When hydrogen substituting for oxygen in wurtzite OZn [P63mc] (1×10²⁰ cm⁻³ of defects in the +1 charge state, neglecting phonon-carrier scattering) is calculated with r²SCAN + T-matrix and Boltzmann transport (remark: this method missed its lab check on dopants that give free carriers; the defect's scattering is probably a little low; the longest shear waves are probably too slow; rough, as an atom is too loosely held to be harmonic), the average rate of phonon scattering by defects at 0.5 THz from bond-stiffness changes alone is 0.15 ns⁻¹ and the average rate of phonon scattering by defects at 1 THz from bond-stiffness changes alone is 120 ns⁻¹.

When Ta on In's site in bixbyite In2O3 [Ia-3] (C2-symmetric In site, charge +2, no free-carrier scattering, 1e20 defects/cm³) is calculated with r²SCAN + T-matrix and Boltzmann transport (remark: this method missed its lab check on dopants that give free carriers; the defect's scattering is probably a little low), the average rate of phonon scattering by defects at 0.5 THz from bond-stiffness changes alone is 0.016 ns⁻¹, the average rate of phonon scattering by defects at 1 THz from bond-stiffness changes alone is 0.26 ns⁻¹, the average rate of phonon scattering by defects at 1.5 THz from bond-stiffness changes alone is 1.4 ns⁻¹, the average rate of phonon scattering by defects at 2 THz from bond-stiffness changes alone is 5.2 ns⁻¹, the average rate of phonon scattering by defects at 3 THz from bond-stiffness changes alone is 38 ns⁻¹ and the average rate of phonon scattering by defects at 4 THz from bond-stiffness changes alone is 48 ns⁻¹.

We ran HSE06 (partly with r²SCAN force constants) + T-matrix and Boltzmann transport on substitutional molybdenum in C [Fd-3m] (net charge +1, 1 unpaired e⁻, 1E20 defects/cc, free-carrier scattering omitted) (remark: the same calculation in r2SCAN missed its lab check on dopants that give free carriers; leaves out scattering by the defect's spin or reorientation; rough, as its electronic state depends on the k-points) and found that its average rate of phonon scattering by defects at 4 THz from bond-stiffness changes alone is 30 ns⁻¹, its average rate of phonon scattering by defects at 6 THz from bond-stiffness changes alone is 470 ns⁻¹, its average rate of phonon scattering by defects at 8 THz from bond-stiffness changes alone is 95 ns⁻¹, its average rate of phonon scattering by defects at 12 THz from bond-stiffness changes alone is 180 ns⁻¹, its average rate of phonon scattering by defects at 16 THz from bond-stiffness changes alone is 210 ns⁻¹ and its average rate of phonon scattering by defects at 24 THz from bond-stiffness changes alone is 130 ns⁻¹.

We ran HSE06 (partly with r²SCAN force constants) + T-matrix and Boltzmann transport on boron substituting for silicon in zinc blende Ge0.5Si0.5 (ordered structure, -1 charge state, defect concentration 1×10²⁰ cm⁻³, electron-phonon scattering neglected) (remark: the same calculation in r2SCAN missed its lab check on dopants that give free carriers; the real, disordered material conducts heat much less well) and found that its average rate of phonon scattering by defects at 0.5 THz from bond-stiffness changes alone is 0.00048 ns⁻¹, its average rate of phonon scattering by defects at 1 THz from bond-stiffness changes alone is 0.010 ns⁻¹, its average rate of phonon scattering by defects at 1.5 THz from bond-stiffness changes alone is 0.077 ns⁻¹, its average rate of phonon scattering by defects at 2 THz from bond-stiffness changes alone is 0.44 ns⁻¹, its average rate of phonon scattering by defects at 3 THz from bond-stiffness changes alone is 11 ns⁻¹ and its average rate of phonon scattering by defects at 4 THz from bond-stiffness changes alone is 32 ns⁻¹.

When interstitial zinc in MgO [Fm-3m] (1×10²⁰ cm⁻³ of defects in the +2 charge state, neglecting phonon-carrier scattering) is calculated with PBEsol (partly with r²SCAN force constants) + T-matrix and Boltzmann transport (remark: the same calculation in r2SCAN missed its lab check on dopants that give free carriers; the defect's scattering is probably a little low), the average rate of phonon scattering by defects at 2 THz from bond-stiffness changes alone is 560 ns⁻¹, the average rate of phonon scattering by defects at 3 THz from bond-stiffness changes alone is 590 ns⁻¹, the average rate of phonon scattering by defects at 4 THz from bond-stiffness changes alone is 580 ns⁻¹, the average rate of phonon scattering by defects at 6 THz from bond-stiffness changes alone is 320 ns⁻¹, the average rate of phonon scattering by defects at 8 THz from bond-stiffness changes alone is 200 ns⁻¹ and the average rate of phonon scattering by defects at 12 THz from bond-stiffness changes alone is 320 ns⁻¹.

When tin substituting for carbon in 3C-CSi [F-43m] (charge q = 0, n_def = 1×10²⁰ cm⁻³) is calculated with r²SCAN + T-matrix and Boltzmann transport (remark: this method missed its lab check), the average rate of phonon scattering by defects at 2 THz from bond-stiffness changes alone is 0.098 ns⁻¹, the average rate of phonon scattering by defects at 3 THz from bond-stiffness changes alone is 0.55 ns⁻¹, the average rate of phonon scattering by defects at 4 THz from bond-stiffness changes alone is 2.2 ns⁻¹, the average rate of phonon scattering by defects at 6 THz from bond-stiffness changes alone is 23 ns⁻¹, the average rate of phonon scattering by defects at 8 THz from bond-stiffness changes alone is 200 ns⁻¹ and the average rate of phonon scattering by defects at 12 THz from bond-stiffness changes alone is 100 ns⁻¹.

We ran PBEsol (partly with r²SCAN force constants) + T-matrix and Boltzmann transport on oxygen substituting for arsenic in zinc blende AsGa (1×10²⁰ cm⁻³ of defects in the +1 charge state, neglecting phonon-carrier scattering) (remark: the same calculation in r2SCAN missed its lab check on dopants that give free carriers; the defect's scattering is probably a little low) and found that its average rate of phonon scattering by defects at 0.5 THz from bond-stiffness changes alone is 0.14 ns⁻¹, its average rate of phonon scattering by defects at 1 THz from bond-stiffness changes alone is 4.8 ns⁻¹, its average rate of phonon scattering by defects at 1.5 THz from bond-stiffness changes alone is 63 ns⁻¹, its average rate of phonon scattering by defects at 2 THz from bond-stiffness changes alone is 45 ns⁻¹, its average rate of phonon scattering by defects at 3 THz from bond-stiffness changes alone is 66 ns⁻¹ and its average rate of phonon scattering by defects at 4 THz from bond-stiffness changes alone is 18 ns⁻¹.

We ran r²SCAN + T-matrix and Boltzmann transport on lanthanum substituting for aluminum in corundum (Al2O3) (neutral, La relaxed off-center, defect concentration 1 × 10²⁰ cm⁻³) (remark: this method missed its lab check) and found that its average rate of phonon scattering by defects at 2 THz from bond-stiffness changes alone is 0.57 ns⁻¹, its average rate of phonon scattering by defects at 3 THz from bond-stiffness changes alone is 3.0 ns⁻¹, its average rate of phonon scattering by defects at 4 THz from bond-stiffness changes alone is 11 ns⁻¹, its average rate of phonon scattering by defects at 6 THz from bond-stiffness changes alone is 110 ns⁻¹, its average rate of phonon scattering by defects at 8 THz from bond-stiffness changes alone is 170 ns⁻¹ and its average rate of phonon scattering by defects at 12 THz from bond-stiffness changes alone is 220 ns⁻¹.